First-principles data

Calculations on CO adsorbed on Ni/Si-terminated NiSi(111) (periodic surface cell of 1.16 square nanometres) with rev-vdW-DF2 (remark: a forced packing, past saturation) yield a work function at an adsorbate density of 11.2 nm⁻² of 5.88 eV and a mean atoms-in-molecules (Bader) net charge per adsorbate at 11.2 per square nanometre of -0.52 e.
With HSE06-D3(BJ)//r²SCAN+rVV10 with a ωB97M-V cluster correction, we obtain for the etch step (*Si)3Si(CH3) + HF(g) → (*Si)2SiF(CH3) + *SiH (HF breaking the Si-Si back bond) on CH$_3$-passivated Si(111) with one CH$_3$ per outermost Si atom (lateral cell size: 1.15 nm²) (remark: r2SCAN+rVV10 missed its lab check on barriers; a lower path may exist) an E$_a$ (from the adsorbed state) of 2.47 eV, a barrier height relative to the separated reactants of 2.35 eV and a reverse barrier of 2.27 eV.
Calculations on the ligand transfer F* + AlCl(CH3)2 → CH3* + AlFCl(CH3), which hands CH3 to the added Hf atom (originally bonded to 6 F) on HfF$_4$(100) carrying one additional HfF$_4$ formula unit (in-plane supercell area: 1.52 nm2) with ωB97M-V//r²SCAN+rVV10 (remark: r2SCAN+rVV10 missed its lab check on barriers; a higher saddle may lie on the way; the barrier may be largely the molecule's release from another site) yield an E$_a$ from the adsorbed state of 1.16 eV, a TS energy relative to separated reactants of -0.83 eV, a transition-state energy relative to the adsorbed products of 0.29 eV and an overall activation barrier including product desorption (maximum energy increase from any state to a subsequent one) of 2.33 eV.
Calculations on a surface Mo atom (bonded to 10 Mo, and to N of the adsorbate; 0.1 Å above the adsorbate-free surface's top heavy atom; one of 3 alike) beside reacted Ta(NMe2)5 (split into C8H24N4Ta (on Mo) and C2H6N (on Mo)) on bare Mo(110) surface (surface coverage 0.89 nm⁻²) with r²SCAN+rVV10 (remark: other products may be lower) yield a smallest bonded Mo–Mo distance of 2.70 angstrom, a largest bonded Mo–Mo distance of 3.18 angstrom and a r(Mo_surf–N_ads) of 2.27 angstrom.
Calculations on the unimolecular gas-phase decomposition of B(SiH$_3$)$_3$ to B(SiH$_3$)$_2$ + SiH$_3$ with B2GP-PLYP-D3(BJ)//ωB97X-D3(BJ) (remark: not checked against measurements) yield a D_0 of 3.44 eV.
With r²SCAN+rVV10, we obtain for initially bare bixbyite In2O3(111), after adsorbing 5.1 HBr per nm² (1.78 nm² cell) (remark: a rebuilt layer, which a real surface needn't reach) a mean Bader charge before modification of surface In bonded to 1 Br of the added atoms of 1.90 e, a mean atoms-in-molecules (AIM) Bader charge after the modification for surface In having 1 added Br in its coordination shell of 1.91 e, a mean d(In–O) of intact back bonds, pre-modification, surface In receiving 1 added Br of 2.153 angstrom and a mean bond distance from surface In carrying 1 added Br to its back-bonded O neighbours, intact bonds, after modification of 2.183 angstrom.
Calculations on the gas-phase oxidative addition RhCl(PF3)2 + Si2H6 → Rh(SiH3)2Cl(PF3)2 with r²SCAN-D4//ωB97X-D3(BJ) (remark: the same calculation in ωB97M-V missed its lab check on activation energies) yield an activation enthalpy ΔH‡ at 298 K for the singlet pathway from isolated reactants of -93.1 kJ/mol.
With TASK, we obtain for hydrogen interstitial close to the amorphous Al$_2$O$_3$/amorphous InGaZn$_4$O$_7$ interface (d = 1.7 Å from interface 2 into a-InGaZn$_4$O$_7$, bonding: 1 O (q = +1), 2 Zn (q = -1)) (remark: one site in one model; a metastable level in HSE06; the glass itself may hold the carrier; the same calculation in HSE06 missed its lab check) a (0/-1) charge transition level above the VBM of amorphous InGaZn$_4$O$_7$ of 0.49 eV.
With r²SCAN+rVV10//rev-vdW-DF2, we obtain for N2O adsorbed on Ru(0001) precovered with 1.3 hfac per nm² (1.59 nm² cell, hfac: hexafluoroacetylacetonate) (remark: the same calculation in rev-vdW-DF2 missed its lab check on clean surfaces; an adsorbed state may be short-lived; the clean surface's cell may differ in width) a coverage-induced change in adsorption energy from the clean surface (positive if weaker) of 0.05 eV.
With HSE06, we obtain for the nitrogen-on-oxygen substitutional defect in amorphous indium-gallium-zinc oxide (In:Ga:Zn molar ratio of 3:2:1) (O site with d(O–Ga) = 2.00 Å and d(O–In) = 2.15, 2.17, 2.23 Å in the defect-free cell) (remark: a learned potential made the glass; not checked against measurements, and a related check on crystals missed; a single hole may be bound too weakly; one site in one model) an effective electron correlation energy (U) of -0.11 eV.
With transition-state theory with Eckart tunneling on PW6B95-D3(BJ)//ωB97X-D3(BJ), we obtain for the gas-phase abstraction Ru(cymene)(tmm) + OH → Ru(cyclo[C(CH(CH3)2)CHCHC(CH2)CHCH])(tmm) + H2O (cymene: p-cymene, tmm: trimethylenemethane) (remark: not checked against measurements; overstated, as the saddle lies below the reactants) a base-10 logarithm of the limiting high-pressure rate constant k$_∞$ in cm³ molecule⁻¹ s⁻¹ at 100 °C of -9.3, a base-10 logarithm of the limiting high-pressure rate constant k$_∞$ in cm³ molecule⁻¹ s⁻¹ at 200 °C of -9.6, a base-10 logarithm of the limiting high-pressure rate constant k$_∞$ in cm³ molecule⁻¹ s⁻¹ at 300 °C of -10.2 and a base-10 logarithm of the limiting high-pressure rate constant k$_∞$ in cm³ molecule⁻¹ s⁻¹ at 400 °C of -10.6.
Calculations on an O vacancy with added H near the interface of SiO2 on the polar faces of GaN (SiO$_2$/GaN interface #1 (Ga-polar, (0001)), 0.7 Å on the amorphous SiO$_2$ side) with r²SCAN (remark: one site in one model; the passivant doesn't stay bonded at the defect; not checked against measurements) yield a H binding energy E$_b$ (free-atom reference, E$_F$ at the GaN VBM, positive = bound) of 3.27 eV.
With r²SCAN, we obtain for the O$_2$ interstitial in melt-quenched amorphous InGaZnO$_4$ (quench rate: 270 K/ps) (next to a void, where at charge 0 it settles as triplet-state O$_2$, both O atoms lacking metal bonds, Fermi level at the bottom of the conduction band, O$_2$ gas as the reference state) (remark: a learned potential made the glass; not checked against measurements, and a related check on crystals missed; without dispersion; one site in one model) an E$_f$ (q = 0) of 0.12 eV.
With r²SCAN+rVV10//rev-vdW-DF2, we obtain for CH$_3$/t-WSi$_2$(112), Si-terminated surface (periodic surface cell of 1.24 square nanometres) (remark: not checked against measurements) a mean adsorption energy (per adsorbate, negative for favorable adsorption) at a surface density of 0.8 nm⁻² of -2.87 eV, a mean adsorption energy (per adsorbate, negative for favorable adsorption) at a surface density of 3.2 nm⁻² of -2.78 eV and a mean adsorption energy (per adsorbate, negative for favorable adsorption) at a surface density of 4.8 nm⁻² of -2.70 eV.
With PBE0-D3(BJ) on r²SCAN+rVV10 geometries, we obtain for the reaction Ta-O + NH3 → Ta-NH2 + H-O of one molecule with one Ta-O bond in amorphous Ta$_2$O$_5$ network (one representative bond, d(Ta–O) = 2.13 Å, forming ∠Ta–O–Ta = 98° and 147°, attacked Ta bound to 6 O, leaving O to 3 Ta) (remark: a learned potential made the glass; the attacked bond doesn't fully break) a calculated E$_{LUMO}$ − E$_{HOMO}$ at Γ for the TS cell of 4.69 eV and a calculated band gap E$_g$ of the simulation cell (Γ point, product) of 5.54 eV.
Calculations on an isolated neutral P–Ga atom pair (lowest unrestricted SCF solution located) with scalar-relativistic r²SCAN yield an excess of α over β electrons at an interatomic distance of 1.8 Å of 2 and an excess of α over β electrons at an interatomic distance of 2 Å of 2.
Calculations on the gas-phase reaction Ru(tmm)(CO)2 + SiH3NHSiH3 → RuH(N(SiH3)2)(tmm)(CO)2 (second reactant: a molecular model of an imide bridge; surface modeled: silicon nitride; tmm: trimethylenemethane) with ωB97X-D3(BJ) (remark: a species has a lower, rearranged form; a species is a high-lying triplet, not what would really form) yield a q(Ru) (Hirshfeld, product) of 0.38 e.
With ωB97M-V//ωB97X-D3(BJ), we obtain for the reaction RhF$_2$(OH)(g) + e⁻ → RhF(OH)⁺(g) + F(g) + 2e⁻ (remark: not checked against measurements) a thermochemical threshold E$_{th}$(0 K) of 12.75 eV.
Calculations on the aqueous cleavage of the Si-O bond of Si(OH)3-OAl(OH)3⁻ (a cluster model of a silicate of Al) by F⁻ (extra explicit waters: 3, etchant: 1 M, mechanism: associative) with r²SCAN-D4/SMD//B3LYP-D4 (remark: this method missed its lab check; the change with temperature is unreliable; continuum solvation is poor at so high a charge; the metal has fewer neighbors than in many solids, so may react far more easily than its film; the metal may hold too few waters; forms with a further bridge, which can be much lower, were left out) yield a base-10 logarithm of the per-bond Eyring rate in s⁻¹ at 80 °C and an etchant concentration of 1 mol L⁻¹ of -1.9.
With HISS, we obtain for a Co substitutional in diamond-cubic Ge (space group Fd-3m, cubic) (μ$_{tot}$(q = 0) = 1 μB, μ$_{tot}$(q = -1) = 2 μB) (remark: may be a broken-symmetry spin state; depends on the cell's size) a ΔQ (0/-1) of 1.54 amu^½ Å and a largest atom displacement on changing charge state, 0/-1 of 0.07 angstrom.
With scalar-relativistic r²SCAN, we obtain for an isolated neutral Cu–Mo atom pair (lowest of the calculated electronic states) an E$_{HOMO}$ at R = 0.7 Å of -3.81 eV, an E$_{HOMO}$ at R = 0.8 Å of -3.91 eV, an E$_{HOMO}$ at R = 0.9 Å of -4.16 eV, an E$_{HOMO}$ at R = 1 Å of -4.27 eV, an E$_{HOMO}$ at R = 1.1 Å of -4.17 eV and an E$_{HOMO}$ at R = 1.2 Å of -3.91 eV.
With rev-vdW-DF2, we obtain for solid Al(PMe3)Cl3 (molecular crystal, SG P21/m, 2 f.u./primitive cell) a d$_{avg}$(Al–Cl) of 2.150 angstrom, a d$_{avg}$(Al–P) of 2.407 angstrom, a closest approach of chlorine and hydrogen atoms in different molecules of 2.68 angstrom, a closest approach of chlorine and carbon atoms in different molecules of 3.65 angstrom, a nearest H–H distance between neighbouring molecules of 2.68 angstrom and a closest approach of chlorine and aluminum atoms in different molecules of 4.17 angstrom.
Calculations on the reaction O-SiH(NMe2)2* + N2O → O-Si(NMe2)2(OH)* + N2 (oxidant's insertion; following O-H* + SiH(NMe2)3 → O-SiH(NMe2)2* + HNMe2; the grafted Si is bonded to one O of the surface) on alpha-cristobalite SiO$_2$ (101) surface, single silanol coverage 4.9 /nm² (1.63 nm² simulation cell) with transition-state theory on r²SCAN+rVV10 (remark: not checked against measurements) yield a lg(k/s⁻¹), adsorbed state → TS, at 300 °C of -4.7 and a lg(k/s⁻¹), adsorbed state → TS, at 400 °C of -2.1.
Calculations on gaseous ReI with ωB97M-V//PBE0-D3(BJ) (remark: a ground state's spin is unsure) yield an energy of the quintet relative to the septet of 2.2 kJ/mol.